Computed values

With GGA-PBEsol, we obtain for polar orthorhombic (Pca21) HfO2 with Tb on 6.25% of the cation sites and compensating vacancies on 1.56% of the O sites (stress-free, one quasi-random Hf30Tb2O63 cell, uniform polarization reversal with the polar and spacer layers swapping roles) (remark: the same calculation in r2SCAN+rVV10 missed its lab check; another path to the same state is lower; real films switch at far lower fields) a forward intrinsic coercive field (maximum-slope estimate from the switching path) of 16.3 MV/cm and a backward intrinsic coercive field (maximum-slope estimate from the switching path) of 13.7 MV/cm.
With rev-vdW-DF2//r2SCAN+rVV10, we obtain for the reaction AlCl2* → AlCl* + Cl* (decomposition of an adsorbed fragment; the group's Cl moves to a surface Si atom that is two bonds from its site, and its Al atom bonds to a surface Si atom that is bonded to its site) at the two atoms of one dimer (Si-AlCl2 and Si-Cl) on otherwise clean Si0.5Ge0.5(001)-(2×1) coherently strained to Si (−2.0% strain) (2.36 nm² cell) (remark: not checked against measurements; one random arrangement of the alloy; the surface rearranged as it relaxed) an energy of the products relative to the reactants of 0.11 eV and a reaction energy to the product, at the best site found of -0.07 eV.
With r2SCAN meta-GGA, we obtain for Ta diffusion along the Σ3 (112)[1-10] symmetric tilt grain boundary in fcc Rh (remark: this method missed its lab check) an energy difference between substitutional Ta and the most stable state of Ta there of 0.00 eV, an energy of the Ta–vacancy pair on the Rh lattice sites above the Ta ground-state configuration there of 1.41 eV and an E(Ta interstitial or interstitialcy) − E(most stable Ta state there) of 2.83 eV.
Calculations on dissociation of adsorbed CH3NH2 into CH2NH2* and H* on Al-terminated ZrAl3(110) (D0₂₃ structure) with harmonic transition-state theory on r2SCAN+rVV10//rev-vdW-DF2 (remark: the same calculation in rev-vdW-DF2 missed its lab check on barriers) yield a lg(k_fwd/s⁻¹) at 200 °C of -2.9, a lg(k_fwd/s⁻¹) at 300 °C of -0.2, a lg(k_fwd/s⁻¹) at 400 °C of 1.7, a log10 kb (s⁻¹ per site, unit coverages) at 300 °C of -1.6 and a log₁₀ of the surface reaction probability per collision from the gas phase at 300 °C of -6.4.
With HSE06 on r2SCAN geometries, we obtain for a Zn atom (bonded to 4 O; 3.28 Å from the defect) at interstitial H (charge +1; as a hydroxyl; nearest metals Ga at 2.4 Å, Ga at 2.6 Å, In at 2.8 Å, In at 3.1 Å and Zn at 3.3 Å) in amorphous InGaZnO4 of low density (5.24 g/cm³) (remark: such values missed their lab check; a learned potential made the glass; includes a lasting rearrangement of the glass; the sign means little, as η is near 1) a ⁶⁷Zn quadrupolar coupling constant C_Q of -38.4 MHz.
With r2SCAN meta-GGA, we obtain for a Ga atom (bonded to 4 O; to 5 O without the defect; 3.02 Å from the defect) at interstitial H (charge +1; as a hydroxyl; nearest metals Ga at 2.4 Å, Ga at 2.6 Å, In at 2.7 Å, Ga at 2.8 Å and Ga at 3.0 Å) in amorphous indium gallium zinc oxide with an atomic ratio of In:Ga:Zn = 2:3:1 (remark: not checked against measurements; a learned potential made the glass; without the cell's charged background, about 0.2 eV higher per unit of positive charge; with the core hole its sign may differ) an initial-state contribution to the Ga 1s binding energy shift from the average over Ga atoms in the defect-free film of -0.10 eV and an initial-state Ga 1s core-level shift (CLS) from the same atom's binding energy in the pristine structure of -0.13 eV.
With GGA-PBEsol, we obtain for the band of the Si-N stretch of NH bonded to two Si (mixed with the Si-F stretch of F bonded to Si; one mode per cell) on amorphous Si3N4 with 4.3 F and 4.3 NH per nm² (1.2 nm² cell) (remark: one small patch, and a learned potential made the glass) a bond length averaged over the stretching bonds of 1.699 Å.
Calculations on the reaction RuF5* → RuF4* + F* on Ru/Si-terminated CsCl-type RuSi(110) with 3.1 N(CH3)2 per nm² preadsorbed (0.97 nm² cell) with RPBE//rev-vdW-DF2 (remark: the saddle has no imaginary mode on a rigid slab; the clean surface's value is doubtful) yield a ΔETS relative to the clean surface (gas-phase reference for both) of -0.12 eV.
Calculations on SiCl4* → SiCl3* + Cl* on Si-terminated tetragonal MoSi2(112) with 16.9 preadsorbed Si atoms/nm² (1.24 nm² cell) with optB88-vdW//rev-vdW-DF2 (remark: the same calculation in rev-vdW-DF2 missed its lab check on clean surfaces' barriers; the layer has a lower arrangement that the search missed; the surface itself rearranges; counts from the reactant's rearranged layer; DFT didn't follow the whole path) yield an ETS relative to the gas-phase reactant of -0.17 eV and a ΔETS relative to the clean surface (gas-phase reference for both) of -0.52 eV.
With rev-vdW-DF2, we obtain for Pt(cyclo-CCHCHCHCH)(CH3)3* → Pt(CH3)3* + cyclo-CCHCHCHCH* on Pt(111) (remark: this method missed its lab check; an adsorbate's ring lies on the surface, and has nearly left its metal; a pose with a barely broken bond is lower; the saddle has no imaginary mode on a rigid slab) an activation energy from the adsorbed reactant of 0.33 eV.
With ωB97X-D3(BJ), we obtain for the transition state of the gas-phase abstraction Cu(dmap)2 + OH → Cu(CH3N(CH3)CHCH(CH3)O)(dmap) + H2O (singlet path; dmap: 1-dimethylamino-2-propoxide) (remark: spin-contaminated) an abs(ν_imag) of 1083 1/cm, a net charge of the first reactant fragment from Hirshfeld population analysis of 0.15 e and an absolute value of the total spin population summed over the first reactant's atoms of 0.61.
With rev-vdW-DF2, we obtain for CH3C(CH2)CH3 adsorbed on Al-terminated θ-CuAl2(001) precovered with 2.7 (Cp) per nm² (1.83 nm² cell) (remark: this method missed its lab check on clean surfaces) a surface binding energy of the adsorbate, Eb (negative if bound) of -0.48 eV.